Computed values

Calculations on a thin film exposing the (10$\bar{1}$0) face of Ti$_{4}$Ir$_{3}$ (~13 Å thick, outermost Ti replaced by Zr) with PBEsol yield a mean distance to the closest neighbouring atom of 2.538 Å, a height difference Δz between the highest and lowest atoms of 12.78 Å and a shortest interatomic distance between a substituted site and the remainder of the film of 2.619 Å.

Calculations on Sn substituting for Ga (Sn$_\text{Ga}$) (5-fold site) in orthorhombic KGa$_{3}$ in F222 (substituted fraction x = 1/18) with HSE06 yield a theoretical HOMO-LUMO gap of 0.000 eV.